DFT results

formula; symmetry; method; mean atomic volume [Å³ per atom]
NbMo7; P4/mmm, no. 123; SCAN+rVV10; 15.8